DFT results

PtSeS (P3m1) by r²SCAN+rVV10 => bulk modulus B 49 GPa
K2LiCu3F12 (C2) by r²SCAN => computed E_g (direct) 1.05 eV
Ni3Al2Si (Cmmm) by r²SCAN => plasma frequency 5.54 eV, root-mean-square Fermi velocity 6.21 ×10⁵ m/s, bulk resistivity × electron mean free path 11.1 ×10⁻¹⁶ Ω m², minimum plasma frequency 4.32 eV, ω_p,max 6.83 eV, resistivity–mean free path product along the best axis 8.37 ×10⁻¹⁶ Ω m²
Ti10BSb6 (P-31m) by r²SCAN => absolute value of the nuclear quadrupole coupling constant of antimony 184 MHz, highest Sb NQR frequency 49.8 MHz
Rb2SeBr4 (I4/mmm) by HSE => computed E_g (direct) 2.91 eV, computed E_g (with SOC) 2.83 eV
MgRhPtSn (I-4m2) by r²SCAN => absorption cross section per particle volume (C_abs/V) for a small sphere immersed in water, 400 to 700 nm 17 μm²/μm³, absorption cross section per particle volume (C_abs/V) for a small sphere immersed in water, 700 to 1350 nm 6.6 μm²/μm³
TaFeSi (P21/m) by r²SCAN => nearest-neighbour bond length d(Fe–Si) 2.33 angstrom, nearest-neighbour bond length d(Ta–Si) 2.59 angstrom
Sr2ZnAs (Amm2) by r²SCAN+rVV10 => real permittivity ε′ at 633 nm 13, ε″(633 nm) 10
Mg4NiRh (I422) by r²SCAN => C11 100 GPa, C12 67.5 GPa, C13 39.6 GPa, C33 124 GPa, C44 31.0 GPa, C66 48.7 GPa
Zr3Co2Ru (Cmmm) by r²SCAN => R(450 nm) 51 %, R(550 nm) 49 %, R(633 nm) 48 %, R(650 nm) 48 %
C6H4BrNO (P21/c) by HSE => computed E_g (direct) 4.08 eV, computed E_g (with SOC) 4.08 eV
Na3TcN3 (P21/c) by r²SCAN+SOC => r2SCAN gap with SOC 1.50 eV